crystal; symmetry; system; theory; E_vac − EF [eV]
Ni₄Be₃Ge; P4/mmm, No. 123; (113)-oriented surface, NM calculation; r2SCAN+rVV10; 4.9
La₂Pd₃Al₂; Cmcm, No. 63; (010)-oriented surface; DFT (r2SCAN); 3.6